Computed values

With r²SCAN, we obtain for Al7Fe5Sc6 (P63/mcm, #193) a volume of 16.5 Å³/atom.
With r²SCAN+rVV10, we obtain for GaBeTlCl4 (P21/m, #11) a volume of 24.5 Å³/atom.
Calculations on C32H22CuF2N6S4 (C2/m, #12) with r²SCAN+rVV10 yield a volume of 11.8 Å³/atom.
Calculations on PaAc3K4Se8 (R-3m, #166) with r²SCAN+rVV10 yield a volume of 32.9 Å³/atom.
Calculations on CePbTlCl6 (P-31c, #163) with r²SCAN+U yield a volume of 35.2 Å³/atom.
Calculations on Rb2W2O7 (Pbam) with r²SCAN yield a volume of 15.4 Å³/atom.
Calculations on WPt (Amm2) with r²SCAN yield a volume of 15.3 Å³/atom.
Calculations on RbNbOI4 (C2) with r²SCAN+rVV10 yield a volume of 34.0 Å³/atom.